amorphous In-Ga-Zn oxide (In:Ga:Zn = 1:1:2), Zn atom (bonded to 4 O at 1.91 to 2.06 Å) (the lower in coupling of 2 such), defect-free, quenched sample 7 / HSE06 on r²SCAN geometries (remark: such values missed their lab check; a learned potential made the glass; the sign means little, as η is near 1) / ⁶⁷Zn quadrupolar coupling constant C_Q: 20.1 MHz
amorphous Ga-Zn oxide (Ga:Zn = 1:1), Zn atom (bonded to 4 O; 2.80 Å from the defect) at interstitial H (charge +1; as a hydroxyl; nearest metals Ga at 2.4 Å, Zn at 2.7 Å, Ga at 2.8 Å, Zn at 2.8 Å and Ga at 3.4 Å) / HSE06 on r²SCAN geometries (remark: such values missed their lab check; a learned potential made the glass) / ⁶⁷Zn quadrupolar coupling constant C_Q: -14.3 MHz